First-principles data

Formula, Symmetry, Functional, Plasma frequency [eV], Rms Fermi velocity [×10⁵ m/s], Resistivity times mean free path [×10⁻¹⁶ Ω m²], Lowest plasma frequency [eV], Highest plasma frequency [eV], Resistivity times mean free path along best axis [×10⁻¹⁶ Ω m²]
Sr2SbO2Te2, C2/m, r2SCAN+rVV10, 2.09, 4.73, 54.1, 0.43, 3.26, 22.6
FeCo₃, P1̄, r²SCAN, 7.37, 5.59, 6.77, 7.29, 7.50, 6.10
IrPd₄In₅, P4/mmm, r²SCAN, 6.32, 9.15, 11.8, 6.28, 6.40, 11.3
Ca₂AgAl, P2₁/m, r²SCAN, 3.82, 4.97, 18.9, 2.35, 5.53, 9.79
CaY₂Cu₆, P6/mmm, r²SCAN, 4.44, 4.81, 13.5, 4.13, 4.59, 13.4
CoNiP, P4/nmm, r²SCAN, 2.86, 4.90, 31.0, 2.62, 2.98, 28.4
Sr2MgPd2, C2/m, r²SCAN, 3.16, 4.79, 25.4, 2.91, 3.58, 22.1
U₃Pt₄, R3̄, r²SCAN, 2.35, 1.84, 19.9, 2.05, 2.86, 14.5